{"compound": "fcc Ni", "system": "Ag–vacancy pair moving on the Ni sublattice, path: the lowest for long-range travel", "method": "GGA-PBEsol", "migration barrier [eV]": 1.25}
{"compound": "NbC (niobium carbide)", "space_group": "Fm-3m", "system": "vacancy-assisted Ni migration, occupying the Nb lattice site, associated with a missing Nb atom", "method": "PBEsol on r2SCAN geometries", "remark": "not checked against measurements; the ideal crystal is unstable in this method; a lower path may be missing; activation energies built on it missed their lab check", "migration barrier (in all three dimensions) [eV]": 3.85, "top of the highest hop in which the guest moves (above the lowest guest-vacancy pair) [eV]": 0.56}
{"compound": "diffusion of the interstitial B along the Σ5 (310)[001] symmetric tilt grain boundary in θ-CuAl2", "method": "GGA-PBEsol", "remark": "not checked against measurements; some host atoms leave their sites in the lowest form", "migration barrier (along [001]) [eV]": 0.62}
{"compound": "in-plane diffusion of the C interstitial within the (101) twin boundary in C54 TiSi2", "system": "cell setting with a < b < c", "method": "GGA-PBEsol", "remark": "not checked against measurements", "migration barrier (along [010]) [eV]": 2.16, "migration barrier (along [-101]) [eV]": 2.04, "migration barrier in the easiest direction minus the bulk's [eV]": 1.10, "migration barrier in the easiest direction minus the bulk's, plus the segregation energy [eV]": 0.14}
{"compound": "Ti2AlC", "space_group": "P63/mmc", "system": "Ni migration by the vacancy mechanism, on Al's site, paired with a vacancy of Al", "method": "r²SCAN", "remark": "not checked against measurements; a lower path may be missing; activation energies built on it missed their lab check", "migration barrier (within the (001) plane) [eV]": 0.94, "top of the highest hop in which the guest moves (above the lowest guest-vacancy pair) [eV]": 0.32}
{"compound": "RhAl intermetallic", "space_group": "Pm-3m", "system": "vacancy-assisted vanadium migration, occupying the Rh lattice site, associated with a missing Rh atom", "method": "RPBE on r2SCAN geometries", "remark": "not checked against measurements; an upper bound; activation energies built on it missed their lab check", "migration barrier (in all three dimensions) [eV]": 3.22, "top of the highest hop in which the guest moves (above the lowest guest-vacancy pair) [eV]": 3.01}
{"compound": "NbN (niobium nitride)", "space_group": "P-6m2", "system": "vacancy-assisted Cr migration, occupying the Nb lattice site, associated with a missing Nb atom", "method": "PBEsol on r2SCAN geometries", "remark": "not checked against measurements; activation energies built on it missed their lab check", "migration barrier (within the (001) plane) [eV]": 2.76, "upper bound on the migration barrier (in all three dimensions) [eV]": 3.32, "top of the highest hop in which the guest moves (above the lowest guest-vacancy pair) [eV]": 2.00}